Computed values

A sheet of BiSbSeTe2 (-1.5% biaxial strain in its plane) was studied in PBEsol (remark: doubtful), where its E<sub>vac</sub> − E<sub>CBM</sub> equals 4.3 eV.

Within HSE06@PBE, a nanosheet of GaS (gallium monosulfide) (-0.8% in-plane uniaxial strain perpendicular to the shortest lattice vector) is found to have an E<sub>vac</sub> − E<sub>CBM</sub> of 3.5 eV.

Within PBE, a nanosheet of ZnO (zinc monoxide) is found to have an E<sub>vac</sub> − E<sub>CBM</sub> of 3.6 eV.

Within PBE, a nanosheet of SnScSbTe<sub>4</sub> (remark: doubtful) is found to have an E<sub>vac</sub> − E<sub>CBM</sub> of 5.0 eV.

A nanosheet of GaNbS<sub>2</sub>Se<sub>2</sub> was studied in PBE (remark: doubtful), where its E<sub>vac</sub> − E<sub>CBM</sub> equals 5.3 eV.

A nanosheet of ScGe<sub>2</sub>SbS<sub>5</sub> (+2% in-plane biaxial strain) was studied in PBE (remark: doubtful), where its E<sub>vac</sub> − E<sub>CBM</sub> equals 5.7 eV.

Within rSCAN, a nanosheet of In<sub>2</sub>PBr is found to have an E<sub>vac</sub> − E<sub>CBM</sub> of 5.4 eV.

Within PBEsol, a sheet of AlBP2 is found to have an E<sub>vac</sub> − E<sub>CBM</sub> of 3.7 eV.

A sheet of InGaS2 (on the lattice of InGaSe2) was studied in r2SCAN+D3(BJ) (remark: doubtful), where its E<sub>vac</sub> − E<sub>CBM</sub> equals 4.9 eV.

A nanosheet of GeSnS<sub>2</sub>Se<sub>2</sub> was studied in HSE06, where its E<sub>vac</sub> − E<sub>CBM</sub> equals 5.3 eV.

A nanosheet of Ge<sub>2</sub>PBr was studied in PBE, where its E<sub>vac</sub> − E<sub>CBM</sub> equals 4.3 eV.

A nanosheet of Hf<sub>2</sub>ZrS<sub>2</sub>Se<sub>4</sub> (uniaxial strain of +2.25% in the sheet plane, transverse to the shortest primitive vector, no Poisson relaxation) was studied in LDA (remark: doubtful), where its E<sub>vac</sub> − E<sub>CBM</sub> equals 5.2 eV.